First-principles data

DFT-r2SCAN run on m-hafnium(IV) oxide, W_i defect, charge 0 (remark: such values missed their lab check, which had only other elements; the ground state's spin is unsure; the frozen core may make Hf's shifts 10 to 20% too large) finished: Hf 4f XPS binding energy shift from the pristine host (initial-state approximation, one atom 3.3 Å away from the defect center) = 0.08 eV